Simulation summary

| Crystal | Space group | System | measured | Method | Remark | Result |
|---|---|---|---|---|---|---|
| rhombohedral NiO | R-3m, No. 166 | - | ordered moment = 1.8 μB (NaCl type, rhombohedrally distorted, for Ni) | PW91 | - | maximum site-projected spin moment 1.352 Bohr magnetons |
| trigonal ordered Sn0.25Si0.75C | P3m1, No. 156 | Ge_Si center (site 2 of 3), site fraction 1/12 | - | SCAN | doubtful: it includes the strain energy of another functional's geometry | ΔE_sub 1.31 eV |
| α-Cr | - | (001)-oriented surface, t_film = 8.5 Å | - | DFT (PBEsol) | doubtful | mean NN distance 2.355 Å; separation of the film's two opposite outermost atomic planes 6.767 Å; smallest interatomic separation 2.337 Å |
| tetragonal Zr2CN | P4/mmm, No. 123 | - | - | DFT (PBEsol) | - | volume 12.3 Å^3/atom |
| HfTiN2 | P-6m2 | (11-20) surface, 6.1 Å film | - | DFT (PBEsol) | - | electronic DOS in a window of about ±0.2 eV centered on the Fermi energy 0.660 states/eV per atom |
| C11b WSi2 | - | (001)-oriented surface, t_film = 7.8 Å | - | DFT (PBE) | - | electronic DOS in a window of about ±0.2 eV centered on the Fermi energy 0.572 states/eV per atom |
| orthorhombic Nb2O5 | Pbam, No. 55 | - | Nb2O5 (orthorhombic, Pbam): band gap = 3.5 eV | r2SCAN meta-GGA | - | calculated widest band gap in the vicinity of the Fermi level 3.040 eV; calculated energy of the lowest unoccupied state relative to the highest occupied state 3.040 eV |
| cubic Ni | Fm-3m, No. 225 | - | saturation moment per atom = 0.61 μB (fcc, 298 K) | DFT (PBEsol) | - | net spin moment 0.61 Bohr magnetons per atom |